Computed values

| compound | case | functional | remark | result |
|---|---|---|---|---|
| β-Si3N4(0001) with surface densities of 6.0 NH2/nm² and 6.0 NH/nm² | etch step (*N)SiF3 + NH3(g) → *NH + SiF3(NH2)(g) (NH3 breaking the last Si-N back bond; once the site has reacted with 2 HF), surface area of 1.50 nm² per cell | ωB97M-V//r²SCAN+rVV10 | not checked against measurements | adsorption energy before reaction (negative if bound) -0.56 eV; reaction energy (from the separated reactants to the separated products) 0.25 eV; reaction energy (from the separated reactants to the separated products, at the best site found) 0.10 eV |
| Si(100)-(2×1):F with one F on each dimer atom | etch step (*Si)GeF3 + HF(g) → *SiH + GeF4(g) (HF breaking the last Ge-Si back bond; once the site has reacted with 2 F2; Ge in place of the reacting Si atom), surface area of 1.18 nm² per cell | ωB97M-V//r²SCAN+rVV10 with a CCSD(T) cluster correction | not checked against measurements | adsorption energy before reaction (negative if bound) -0.34 eV; reaction energy (from the separated reactants to the separated products) 0.05 eV; reaction energy (from the separated reactants to the adsorbed products, before desorption) -0.44 eV; desorption energy of the gaseous product 0.49 eV |
| α-cristobalite SiO2 cut along the (101) plane and hydroxylated to 4.9 Q³ Si–OH groups per nm² | etch step (*O)3Si(CH3) + H2O(g) → (*O)2Si(CH3)(OH) + *OH (H2O breaking the Si-O back bond), simulation cell of 1.63 nm² | r²SCAN+rVV10 | not checked against measurements | adsorption energy before reaction (negative if bound) -0.61 eV; reaction energy (from the separated reactants to the product) -0.11 eV; reaction energy (from the separated reactants to the product, at the best site found) -0.19 eV |
| bare Rh(111) | reaction MoF6 → MoF5* + F* (dissociative adsorption), 0.99 nm² cell | r²SCAN+rVV10 | not checked against measurements; r2SCAN+rVV10's magnetism here may be an artefact | adsorption energy before reaction (negative if bound) -1.58 eV; reaction energy (from the separated reactants to the product) -1.29 eV; reaction energy (from the separated reactants to the product, at the best site found) -1.42 eV |
| H:Si(001)-2×1 | reaction GeH3SiH3(g) + H* → GeH3* + SiH4(g) (exchange with a surface group; the molecule's Ge atom gives one of its own H atoms to the leaving group, and takes the surface's) at a surface Ge atom next to Ge, in-plane supercell area of 2.36 nm² | RPBE//r²SCAN+rVV10 | not checked against measurements | adsorption energy before reaction (negative if bound) 0.42 eV; reaction energy (from the separated reactants to the separated products) -0.22 eV; reaction energy (from the separated reactants to the adsorbed products, before desorption) -0.11 eV; desorption energy of the gaseous product -0.11 eV |
| Ge(110) surface with all other surface sites capped by H | reaction Si3H8(g) → Si2H5* + SiH3* (dissociative adsorption) at two bonded surface atoms (bare Ge and bare Ge), A = 1.36 nm² per surface cell | HSE06-D3(BJ)//r²SCAN+rVV10 | not checked against measurements | adsorption energy before reaction (negative if bound) -0.77 eV; reaction energy (from the separated reactants to the product) -2.28 eV |
| HfF4(100) slab | ligand transfer F* + AlCl(CH3)2 → CH3* + AlFCl(CH3), which hands CH3 to a top Hf atom (originally bonded to 6 F), surface area of 1.52 nm² per cell | rev-vdW-DF2//r²SCAN+rVV10 | not checked against measurements | adsorption energy before reaction (negative if bound) -1.45 eV; reaction energy (from the separated reactants to the separated products) 0.37 eV; reaction energy (from the separated reactants to the adsorbed products, before desorption) -1.15 eV; desorption energy of the gaseous product 1.53 eV |
| m-HfO2(-111) surface with mixed hydroxylation, 2.3 bridging and 2.3 terminal OH per nm² | reaction O-H* + Ta(NMe2)5 → O-Ta(NMe2)4* + HNMe2 (first ligand exchange), A = 1.31 nm² per surface cell | rev-vdW-DF2//r²SCAN+rVV10 | not checked against measurements | adsorption energy before reaction (negative if bound) -1.10 eV; reaction energy (from the separated reactants to the separated products) -0.87 eV; reaction energy (from the separated reactants to the separated products, at the best site found) -1.88 eV; reaction energy (from the separated reactants to the adsorbed products, before desorption) -1.61 eV; desorption energy of the gaseous product 0.74 eV |
| AlN(10-10), with one NH2 on each top Al and one H on each top N | reaction N-H* + ZrCp(NMe2)3 → N-Zr(C5H5)(NMe2)2* + HNMe2 (first ligand exchange), 0.93 nm² cell | HSE06-D3(BJ)//r²SCAN+rVV10 | not checked against measurements | adsorption energy before reaction (negative if bound) -0.99 eV; reaction energy (from the separated reactants to the separated products) -0.62 eV; reaction energy (from the separated reactants to the separated products, at the best site found) -0.75 eV; reaction energy (from the separated reactants to the adsorbed products, before desorption) -0.28 eV |
| InF3(01-12) slab | ligand transfer F* + BCl3 → Cl* + BFCl2, which hands Cl to a top In atom (originally bonded to 6 F), surface area of 1.17 nm² per cell | rev-vdW-DF2//r²SCAN+rVV10 | not checked against measurements | adsorption energy before reaction (negative if bound) -0.98 eV; reaction energy (from the separated reactants to the separated products) -0.90 eV; reaction energy (from the separated reactants to the adsorbed products, before desorption) -1.11 eV; desorption energy of the gaseous product 0.21 eV |